formula; symmetry; case; method; remark; ionization energy [eV]
MgCd5Te6(010); Cm; 13.7 Å film; HSE; -; 5.91
PbMn2Br6; C2/m; sheet, 1 layer; HISS; -; 7.77
AgCd2AlO4(100); I-42m; 12.6 Å film; r²SCAN; -; 6.74
CsCaSbCl6(11-20); P312; 10.5 Å film; optPBE-vdW; -; 6.91
YGeS(101); P4/nmm; 6.9 Å film; r²SCAN; -; 5.17
Bi2Te2Se; P21/m; (010) surface, 8.7 Å film; r²SCAN; doubtful: the cells may differ in a second way, such as a distortion that only some of them made, so their differences needn't come from the stated change; 5.55
antimony oxysulfide(110); Cmc2_1; 7.4 Å film; HSEsol; -; 6.39
1T-Li2NiO2(0001); -; 9.9 Å film; WC; -; 2.33
InAu2SbBi2(11-20); R3m; 4.7 Å film; HSE; -; 4.18
cerium disulfide(100); P4/nmm; 12.0 Å film; BEEF-vdW; -; 6.63
Cd2Zn3STe4(11-20); R3m; 6.5 Å film; r2SCAN+rVV10; -; 5.63
HfWO4(110); I4_1md; 4.8 Å film; WC; -; 4.32